Calculated properties

Mg₂₇Cd₈SnTe₃₆ (1 0 0) surface (space group P-4m2) by r²SCAN → surface energy 0.31 J/m^2
Hg₃Zn₇Si₁₀As₂₀ (0 1 5) surface (space group C2) by r²SCAN (remark: may be polar) → surface energy 0.79 J/m^2
MnGe₂O₆ (2 1 0) surface (space group P4₂/mnm) by r²SCAN (remark: may be polar) → surface energy 1.40 J/m^2
Li3In3SiTe4Se4 (space group Pc), (010) surface by r2SCAN+rVV10 → surface energy 0.43 J/m^2